Simulation summary

Q: What does HSE06 hybrid DFT give for Bi₂Zn₂Sr [P3̄m1] (remark: without LO-TO splitting)?
A: The ω_max(Γ) is 144 cm^-1.

Task: estimate the GGA-PBEsol result for AlGa₂As₃ [I4̄m2] (P = 1 GPa).
Answer: lowest q = 0 optical phonon frequency ν_opt (minus sign if imaginary) 70.35 cm^-1, κ_l,avg (300 K) 30.98 W m⁻¹ K⁻¹, in-plane (⊥ c) lattice thermal conductivity at room temperature 33.44 W m⁻¹ K⁻¹ and mean κ_lat of the monoisotopic crystal at room temperature 31.40 W m⁻¹ K⁻¹